Task: estimate the r²SCAN result for a Si dangling bond (backed by three O) near the interface of SiO2 on Si0.75Ge0.25(110) strained to Si (4.3 Å into the amorphous SiO2 from interface 2, total charge 0, reaction: Si-H + H′2 → Si-H′ + HH′) (remark: one path at one site in one model; the same calculation in HSE06 missed its lab check).
Answer: initial-state energy E_IS referenced to the isolated neutral passivated dangling bond and H2(g) 0.11 eV, transition state (TS) energy with the non-interacting neutral passivated defect and H2 gas molecule as the reference 2.62 eV and final-state energy E_FS measured from the neutral passivated site and gas-phase H2 at infinite separation 0.21 eV

Q: What does HSE06 give for a Si dangling bond back-bonded to three Si atoms near the HfO2/Si(001) interface (0.7 Å into the Si from interface 2, the lower (001) face of Si against HfO2, total charge 0, reaction: Si-H + H′2 → Si-H′ + HH′) (remark: one path at one site in one model; this method missed its lab check)?
A: The initial-state energy E_IS referenced to the isolated neutral passivated dangling bond and H2(g) is 0.12 eV, the transition state (TS) energy with the non-interacting neutral passivated defect and H2 gas molecule as the reference is 1.87 eV and the final-state energy E_FS measured from the neutral passivated site and gas-phase H2 at infinite separation is 0.45 eV.

Q: What does HISS give for an undercoordinated Si atom with three C neighbours near the interface of 4H-SiC/SiO2 on the polar faces of the 4H-SiC (0.8 Å into the 4H-SiC from interface 1, the Si face, (0001), of 4H-SiC against SiO2, total charge 0, reaction: Si-H + H′2 → Si-H′ + HH′) (remark: one path at one site in one model; an end point may not be fully relaxed; the reactants have a lower arrangement; the same calculation in HSE06 missed its lab check)?
A: The initial-state energy E_IS referenced to the isolated neutral passivated dangling bond and H2(g) is 0.16 eV.

Q: What does HISS give for an unsaturated bond on a Ga atom bonded to three As atoms, close to the interface of Al2O3 on In0.5Ga0.5As(110) (1.2 Å into the In0.5Ga0.5As from interface 1, the upper (110) face of In0.5Ga0.5As against Al2O3, total charge 0, reaction: Ga-H + H′2 → Ga-H′ + HH′) (remark: one path at one site in one model; not checked against measurements)?
A: The initial-state energy E_IS referenced to the isolated neutral passivated dangling bond and H2(g) is 0.59 eV, the transition state (TS) energy with the non-interacting neutral passivated defect and H2 gas molecule as the reference is 1.39 eV and the final-state energy E_FS measured from the neutral passivated site and gas-phase H2 at infinite separation is 0.17 eV.

Q: What does r2SCAN+rVV10 give for a Si₂Ge-back-bonded Ge dangling bond near the interface of SiO2 with strain-free Si0.25Ge0.75(001) (0.9 Å into the Si0.25Ge0.75 from interface 1, total charge 0, reaction: Ge-H + H′2 → Ge-H′ + HH′) (remark: one path at one site in one model; the same calculation in HSE06 missed its lab check)?
A: The initial-state energy E_IS referenced to the isolated neutral passivated dangling bond and H2(g) is -0.10 eV and the transition state (TS) energy with the non-interacting neutral passivated defect and H2 gas molecule as the reference is 2.88 eV.

Q: What does RPBE give for a (Si2Ga)≡N• dangling bond near the Si3N4/polar Al0.25Ga0.75N interfaces (1.4 Å into the amorphous Si3N4 from interface 1, the metal face, (0001), of Al0.25Ga0.75N against Si3N4, total charge 0, reaction: N-H + H′2 → N-H′ + HH′) (remark: one path at one site in one model; not checked against measurements)?
A: The initial-state energy E_IS referenced to the isolated neutral passivated dangling bond and H2(g) is 0.84 eV and the final-state energy E_FS measured from the neutral passivated site and gas-phase H2 at infinite separation is 0.84 eV.

Task: estimate the RPBE result for a Ga dangling bond with two As and one O back-bond near the Al2O3/Ga-terminated GaAs(001) interface (0.8 Å into the GaAs from interface 1, the upper cation-terminated (001) face of GaAs against Al2O3, total charge 0, reaction: among the atoms of Ga-H + H′2, a step that breaks Al-H and H-H and forms Ga-H and H-H) (remark: one path at one site in one model; the start was held apart, and is no minimum; not checked against measurements).
Answer: initial-state energy E_IS referenced to the isolated neutral passivated dangling bond and H2(g) 2.00 eV